Simulation summary

Crystal  System  Method  Remark  Result
OH-terminated amorphous SiO2 (4.1 OH nm⁻²)  reaction O-H* + Ru(tmm)(CO)3 → O-Ru(CO)3(tmm·H)* (Ru(tmm)(CO)3 = tricarbonyl(trimethylenemethane)ruthenium) at a full inhibitor layer of benzotriazole (bound by benzotriazole + OH* → C6H4N3* + H2O; 2.1 per nm²), less one molecule per cell,, 1.45 nm² cell, gas at 10 Pa  transition-state theory on ωB97M-V//r2SCAN+rVV10  not checked against measurements; a lower path may exist; one patch of a glass that a learned potential made; the product can fall back, so it assumes a further step that takes 1 s; the reference layer relaxed to a lower form; the slab has a lower form; with estimated vibrations  log10 of net reaction events per site per second at 150 °C, disregarding competing reactions -12.3; log10 of net reaction events per site per second at 250 °C, disregarding competing reactions -10.1; log10 of net reaction events per site per second at 350 °C, disregarding competing reactions -8.6
bare Ru(0001) slab  reaction Ru(tmm)(CO)3 → C7H5O3Ru* + H* (by C-H scission; Ru(tmm)(CO)3 = tricarbonyl(trimethylenemethane)ruthenium) at a full inhibitor layer of 1,2,4-triazole (bound by triazole → C2H3N3*; 3.8 per nm²), 1.57 nm² cell, gas at 10 Pa  transition-state theory on optB88-vdW//r2SCAN+rVV10  not checked against measurements; assumes that the H is carried off; with estimated vibrations  log10 of net reaction events per site per second at 150 °C, disregarding competing reactions -8.3; log10 of net reaction events per site per second at 250 °C, disregarding competing reactions -6.9; log10 of net reaction events per site per second at 350 °C, disregarding competing reactions -6.0
a-Si3N4 surface bearing 4.3 NH2 groups and 4.3 NH groups per nm²  reaction N-H* + Mo(C6H6)2 → N-Mo(C6H6)(C6H6·H)*, 1.16 nm² cell, gas at 10 Pa  transition-state theory on r2SCAN+rVV10  this method missed its lab check on sticking probabilities; a lower path may exist; a structure isn't fully relaxed; an approximate top, which may be no true saddle; its edge-sharing tetrahedra may be unusually reactive; one patch of a glass that a learned potential made; the product can fall back, so it assumes a further step that takes 1 s; the slab has a lower form  log10 of net reaction events per site per second at 150 °C, disregarding competing reactions -17.6; log10 of net reaction events per site per second at 250 °C, disregarding competing reactions -16.9; log10 of net reaction events per site per second at 350 °C, disregarding competing reactions -16.4; log10 of net reaction events per site per second at 450 °C, disregarding competing reactions -16.1
OH-terminated amorphous Al2O3 (7.2 OH nm⁻²)  reaction O-[C3H9Si]* + Ru(EtCp)2 → O-Ru(EtCp)* + [C3H9Si]EtCp (Ru(EtCp)2 = bis(ethylcyclopentadienyl)ruthenium) at a full inhibitor layer of (dimethylamino)trimethylsilane (bound by SiMe3(NMe2) + H* → SiC3H9* + C2H7N; 2.7 per nm²), 1.11 nm² cell, gas at 10 Pa  transition-state theory on rev-vdW-DF2//r2SCAN+rVV10  not checked against measurements; a higher saddle may lie on the way; from a constrained structure, not a true saddle; one patch of a glass that a learned potential made; the slab has a lower form; with estimated vibrations  log10 of net reaction events per site per second at 150 °C, disregarding competing reactions -45.6; log10 of net reaction events per site per second at 250 °C, disregarding competing reactions -37.3; log10 of net reaction events per site per second at 350 °C, disregarding competing reactions -31.7
OH-terminated amorphous HfO2 (6.7 OH nm⁻²)  reaction [C2H3O2]* + HfCp2Me2 → Me* + [C2H3O2]Hf(C5H5)2Me* (HfCp2Me2 = bis(cyclopentadienyl)dimethylhafnium) at a full inhibitor layer of acetic acid (bound by AcOH + OH* → C2H3O2* + H2O; 6.7 per nm²), less one molecule per cell,, 1.19 nm² cell, gas at 10 Pa  transition-state theory on optB88-vdW//r2SCAN+rVV10  not checked against measurements; an unconfirmed saddle; one patch of a glass that a learned potential made; the product can fall back, so it assumes a further step that takes 1 s; with estimated vibrations  log10 of net reaction events per site per second at 150 °C, disregarding competing reactions -20.3; log10 of net reaction events per site per second at 250 °C, disregarding competing reactions -19.4; log10 of net reaction events per site per second at 350 °C, disregarding competing reactions -18.7
bare W(110)  reaction MoCl5 → MoCl4* + Cl* at a full inhibitor layer of methanesulfonic acid (bound by MeSO3H → CH3SO3* + ½ H2; 6.1 per nm²), 1.48 nm² cell, gas at 10 Pa  transition-state theory on r2SCAN+rVV10  not checked against measurements; each molecule is taken to wait as the bound ion; from a constrained structure, not a true saddle; the adsorbed precursor is ionized, so this holds only at about one per cell; the final products' energy is unknown; with estimated vibrations  log10 of net reaction events per site per second at 250 °C, disregarding competing reactions -32.0; log10 of net reaction events per site per second at 400 °C, disregarding competing reactions -22.4; log10 of net reaction events per site per second at 550 °C, disregarding competing reactions -17.6